Calculated properties

| compound | symmetry | case | method | distance from Li to its nearest atom (in the bulk, charge +1) [Å] | Löwdin charge of Li (in the bulk, charge +1) [e] |
|---|---|---|---|---|---|
| AlN | P63mc | interstitial Li at the threading mixed (a+c) dislocation, Burgers vector 1/3⟨11-23⟩, line along [0001], glide plane (1-100), lowest core structure found, one defect per 10.0 Å of line | r²SCAN | 1.92 | 0.85 |